Simulation summary

When a Ga atom (bonded to 4 O; 3.63 Å from the defect) at an O vacancy (charge 0; the missing O was bonded to 1 In and 3 Zn; nearest metals Zn at 1.6 Å, In at 1.7 Å, Zn at 1.8 Å, Zn at 2.8 Å and Zn at 3.3 Å) in amorphous InGaZnO4 (a-InGaZnO4) is calculated with r2SCAN (remark: such values missed their lab check; a learned potential made the glass; includes a lasting rearrangement of the glass), the C_Q(⁷¹Ga) is 13.6 MHz and the EFG asymmetry parameter η is 0.54.